Computed values

When a nearest-neighbor Hᵢ–Zr(Si) pair in alpha-quartz silicon dioxide (P3₂21) (charge +1, C1 symmetry, local vibrational mode: the only one, mainly a stretch of O-H) is calculated with DFT-r2SCAN, the kinetic energy distribution (KED) fraction for the H atom in the defect is 0.94, the fractional contribution to the kinetic energy of the mode from one oxygen atom located 0.99 Å from the defect hydrogen is 0.06 and the angle of the mode eigenvector to the crystallographic c axis at the defect's hydrogen atom is 85 °.
We ran r²SCAN + transition-state theory with r²SCAN vibrations on Cu₃Al intermetallic (Pmmn) (no deviation from stoichiometry, axial ratio b/a greater than 1) (remark: this method missed its lab check on diffusion in compounds; leaves out a mechanism that could be faster; a lower path may exist) and found that its activation energy for net-transport (not tracer) diffusion of Al along the b axis at 300 °C is 2.16 eV, its base-10 logarithm of the net-transport diffusion coefficient of aluminum along [010], as distinct from its tracer value, in cm²/s at 100 °C is -30.6, its base-10 logarithm of the net-transport diffusion coefficient of aluminum along [010], as distinct from its tracer value, in cm²/s at 300 °C is -20.4, its base-10 logarithm of the net-transport diffusion coefficient of aluminum along [010], as distinct from its tracer value, in cm²/s at 400 °C is -17.6, its D_0 of Al for net transport (not tracer), ∥ b is 0.04 cm²/s and its activation volume for net-transport (non-tracer) diffusion of Al along the b axis is 0.89 atomic volumes.
We ran r²SCAN+rVV10 on the removal of one surface atom as InCl3(g) on initially bare amorphous InGaZnO₄ surface after substitution of 2 Cl for each of 6.0 O atoms per nm² (surface unit cell of 1.16 nm²) (remark: not checked against measurements; a rebuilt layer, which a real surface needn't reach; an upper bound; one patch of a glass that a learned potential made) and found that its removal energy of the most easily removed site found, with surface species providing any ligands is 1.14 eV.
When the dissociation of CH₃C(CH)(CH₃)N* into CH₃C(CH)CH₃* and N* on Si-terminated hexagonal MoSi₂(101̄1) is calculated with rev-vdW-DF2 (remark: not checked against measurements), the ΔE_rxn (species adsorbed separately) is 0.47 eV.
When the loss of one H atom from adsorbed CH₃ to the Ni/Si-terminated NiSi(111) surface, leaving CH₂* and H* is calculated with RPBE//rev-vdW-DF2, the transition-state energy relative to the adsorbed reactant is 1.59 eV.
When an isolated pair of neutral Kr and Au atoms (lowest electronic state found, relative to the separate atoms) is calculated with scalar-relativistic MP2 (remark: not checked against measurements), the V(r = 1.1 Å) is 151.6 eV, the V(r = 1.2 Å) is 97.22 eV, the V(r = 1.3 Å) is 63.05 eV, the V(r = 1.4 Å) is 41.13 eV, the V(r = 1.5 Å) is 26.85 eV and the V(r = 1.6 Å) is 17.48 eV.
We ran r²SCAN+rVV10 on a shorted capacitor of tetragonal (P4mm) BaTiO3 (001) between Au(001) electrodes (16 cation planes thick, ending in TiO2 below and BaO above, fcc Au strained to fit the film, abrupt single-domain model, polarized toward the top interface, planes counted from the interface that the polarization points away from) (remark: not checked against measurements) and found that its out-of-plane polar shift between the cation and anion sublattices at cation layer 13 is 0.14 angstrom, its out-of-plane polar shift between the cation and anion sublattices at cation layer 14 is 0.14 angstrom, its out-of-plane polar shift between the cation and anion sublattices at cation layer 15 is 0.13 angstrom and its out-of-plane polar shift between the cation and anion sublattices at cation layer 16 is 0.16 angstrom.
We ran ωB97M-V/SMD//B3LYP-D4 with no outer waters on MoF₂(H₂O)₄⁺ (aq) (octahedral coordination, spin quartet) and found that its HOMO energy is -8.351 eV, its E_LUMO (possibly a diffuse state) is 0.425 eV, its ΔG_solv (implicit solvent) is -451.9 kJ mol⁻¹ and its μ about the COM is 17.39 D.